Simulation summary

Crystal	Space group	Theory	Calculated least direct gap [eV]	Calculated band gap with spin-orbit coupling [eV]
Ca2BiMnO6	Cmc21	HSE06 hybrid DFT	3.12	3.03